Computed values

[HSE] α-Al2O3 (R-3c), N on O's site next to interstitial Cu, charge +2, spin 1, about C1 symmetry, nucleus: O with 4 Al at 1.90 to 2.09 Å and 1 Cu at 1.94 Å, 1.94 Å from the atom with the most spin, mean of 2 alike: isotropic hyperfine interaction with the oxygen-17 nucleus = -21.0 MHz, anisotropic ¹⁷O hyperfine coupling constant b (A∥ = a + 2b) = -12.0 MHz, Voronoi atomic spin population ρ = 0.128 electrons, s contribution to the site's PAW-sphere spin magnetisation = 0.006 electrons, p-projected spin magnetization within the atom's PAW sphere = 0.113 electrons
[PBEsol on HSE06 geometries] baddeleyite-type HfO2, Sn(Hf)-Zr(Hf) complex, charge -1, spin 1/2, about C1 symmetry, nucleus: O with 1 Zr at 2.02 Å, 1 Hf at 2.10 Å and 1 Sn at 2.10 Å, 2.1 Å from the atom with the most spin (remark: this charge is never the stable one): isotropic hyperfine interaction with the oxygen-17 nucleus = -68.0 MHz, anisotropic ¹⁷O hyperfine coupling constant b (A∥ = a + 2b) = -8.70 MHz, ¹⁷O nuclear quadrupole coupling e²Qq/h = -2.72 MHz, Voronoi atomic spin population ρ = 0.065 electrons